Calculated properties

formula, system, method, remark, result
bare W(110), "reaction C2F3O* → CF3* + CO* at a full inhibitor layer of CF3COOH (bound by CF3COOH → C2OF3* + O* + ½ H2; 3.4 per nm²), 1.48 nm² cell", optB88-vdW//r²SCAN+rVV10, r2SCAN+rVV10 missed its lab check on layers' densities and losses, energy barrier to reaction 1.82 eV
one Mo atom inserted into a silicon-rich a-SiN:H network containing 13% hydrogen, EF = Eg/2 above the VBM, r2SCAN meta-GGA, not checked against measurements; the glass is a bond-switching model; no lower charge was tried, charge state with the lowest formation energy 0.00 e
otherwise hydrogen-terminated Si(001) 2x1 surface with rebonded SB-type steps, "reaction GeH4(g) → GeH3* + H* (dissociative adsorption; GeH3 goes to the Ge atom and H to the Si atom) at two neighbouring rebonded atoms at a step's foot (bare Si and bare Ge), 4.73 nm² surface cell", RPBE//r²SCAN+rVV10, r2SCAN+rVV10 missed its lab check on barriers, activation energy with respect to the adsorbed reactant 0.09 eV; relative energy of the transition state (zero = separated reactants) -0.03 eV; reverse barrier 1.92 eV
Si-O bond-breaking reaction in wet etching of borosilicate glass (modeled as a SiF3-OB(OH)2 cluster) by aqueous H3PO4, "3 extra explicit H2O, [etchant] = 1 M, associative pathway", PBE0-D3(BJ)/SMD//B3LYP-D4, "this method missed its lab check; in ωB97M-V/SMD it lies below a neighboring minimum, so is no barrier from that side", "Gibbs free energy change at 25 °C from the separated reactants to transition state 1 (Si-O bond-forming step) 29.6 kJ mol⁻¹; G(TS3, H transfer) − G(isolated reactants) at 25 °C 11.9 kJ mol⁻¹; TS4 Gibbs energy ΔG referenced to the separate reactants at 25 °C (transfer of hydrogen) 25.2 kJ mol⁻¹; Gibbs energy of the fifth transition state relative to the separated reactants (Si-O breaks and H transfer, 25 °C) 28.5 kJ/mol"